Simulation summary

WSi₂ [I4/mmm, No. 139], C11b-type, sheared along [100] on the (001) plane, remaining stresses relaxed to zero / r²SCAN / Cauchy shear stress τ under 1.4% shear deformation: 3.09 GPa / Cauchy shear stress τ under 3.5% shear deformation: 7.73 GPa / Cauchy shear stress τ under 7% shear deformation: 15.2 GPa / Cauchy shear stress τ under 10.5% shear deformation: 22.0 GPa / Cauchy shear stress τ under 14% shear deformation: 28.3 GPa / Cauchy shear stress τ under 17.5% shear deformation: 33.8 GPa